DFT results

An O atom (bonded to 3 Ga; 3.72 Å from the defect) at interstitial H (charge +1; as a hydroxyl; nearest metals In at 2.4 Å, Ga at 2.5 Å, In at 2.6 Å, Ga at 3.0 Å and Ga at 3.4 Å) in amorphous indium-gallium oxide (1:5 In:Ga) was studied in DFT-r2SCAN (remark: not checked against measurements; a learned potential made the glass; without the cell's charged background, about 0.2 eV higher per unit of positive charge; with the core hole its sign may differ), where its initial-state O 1s core-level binding energy shift relative to the O average in the defect-free film equals -0.33 eV and its initial-state O 1s core-level binding energy shift relative to the same atom in the defect-free structure equals 0.27 eV.

Within r²SCAN+rVV10, Cu3 cluster adsorbed on monolayer WSe2 (most stable structure that is 3D or stands on the surface) (remark: the program warned about an electronic state) is found to have a shortest Cu-Cu distance in the cluster of 2.28 Å, a shortest adsorbate–Se(surface) distance of 2.39 Å, a Q_Bader of the cluster of 0.39 e, a total Hirshfeld spin moment of the cluster of 0.3 Bohr magnetons and an E_adh (vs. isolated cluster at its as-adsorbed geometry, positive if bound) of 2.17 eV.

Within DD-r²SCAN, the N_i-H_i associate in monoclinic hafnium oxide [P21/c] (total spin moment of 1 μB in the +1 charge state and 0 μB in the 0 charge state, with a metastable structure in the 0 charge state) (remark: one charge is never the lowest (negative U); such values missed their lab check) is found to have a vertical PL energy, conduction band electron captured by the defect at q = +1 of 2.39 eV and an E_opt (vertical), electron photoionization to the conduction band from charge 0 of 5.43 eV.

The reaction Mn* + 2 Cl* + Hhfac(g) → Mn vacancy + MnCl(hfac)(g) + HCl(g) at a top Mn atom (originally bonded to 5 Cl) on MnCl2(10-14) (1.58 nm² cell) was studied in rev-vdW-DF2//r²SCAN+rVV10 (remark: r2SCAN+rVV10 missed its lab check on which materials etch), where its overall reaction energy per atom removed equals 2.20 eV.